| compound | symmetry | case | functional | remark | change in the work function from the clean surface's [eV] |
|---|---|---|---|---|---|
| Co | Fm-3m, cubic | Cl atom adsorption on the (111) surface, Cl in a mid-terrace hcp site on unreconstructed vicinal (332), coordinated to 3 terrace Co, close-packed B-type steps (triangular microfacet), terrace width 11.3 Å, one Cl per 7.3 Å of step | GGA-PBEsol | converged only to about 0.04 eV | -0.11 |